{"compound": "CaGaMgPt2", "space_group": "I-4m2, No. 119", "method": "DFT (r2SCAN)", "abs(CQ) for Mg [MHz]": 0.973, "frequency of the uppermost Mg NQR line [MHz]": 0.292, "main component Vzz of the EFG tensor at Ga [×10²¹ V/m²]": 1.11, "EFG asymmetry parameter η at the Ga site": 0.00, "abs(CQ) for Ga [MHz]": 4.59, "frequency of the uppermost Ga NQR line [MHz]": 2.29}
{"compound": "Ti4Nb3Pt2", "space_group": "P-3m1", "method": "DFT (r2SCAN)", "PDOS(EF) of titanium 3d orbitals per eV per atom of Ti": 0.50, "PDOS(EF) of niobium 4d orbitals per eV per atom of Nb": 0.54, "PDOS(EF) of platinum 5d orbitals per eV per atom of Pt": 0.10}
{"compound": "ClH12N7P2", "space_group": "P-1, No. 2", "method": "r2SCAN + SOC", "spin-splitting energy ΔE (VB) [meV]": 0.00, "VB spin-splitting coefficient α [eV Å]": 0.00, "conduction-band spin splitting Δc [meV]": 0.00, "coefficient α of the linear-in-k spin splitting in the conduction band [eV Å]": 0.00}
{"compound": "Fr2Ni3Se4", "space_group": "Fmmm, No. 69", "method": "r2SCAN+rVV10 shifted to the HSE06 gap", "calculated absorption onset relative to the band gap [eV]": 0.49, "E_onset (direct absorption, α = 10/μm) [eV]": 2.70, "direct contribution to the absorption coefficient at 589 nm [per μm]": 0.00, "ideal PCE at 0.5 μm absorber thickness (direct transitions only) [%]": 10.6}